Calculated properties

AgYBaSe₃ [No. 63], at T = 300 K; r²SCAN+rVV10; cutoff frequency for 50% of the phonon heat transport: 37 1/cm; cutoff frequency for 90% of the phonon heat transport: 106 1/cm
GaMnCu₂S₄ [No. 121], at T = 300 K; DFT (r2SCAN); cutoff frequency for 50% of the phonon heat transport: 44 1/cm; cutoff frequency for 90% of the phonon heat transport: 76 1/cm
LiLaTiO4 [P4/nmm], at 300 K; DFT (r2SCAN); cutoff frequency for 50% of the phonon heat transport: 82 1/cm; cutoff frequency for 90% of the phonon heat transport: 345 1/cm
Sm₂SiO₄Se [No. 57], at T = 600 K; DFT (r2SCAN); cutoff frequency for 50% of the phonon heat transport: 54 1/cm; cutoff frequency for 90% of the phonon heat transport: 331 1/cm